DFT results

When the gas-phase dissociative electron attachment e⁻ + MoMeF5 → MoF5⁻ + CH3 is calculated with PBE0-D3(BJ)//ωB97X-D3(BJ) (remark: not checked against measurements), the thermodynamic threshold energy at 0 K is -2.14 eV.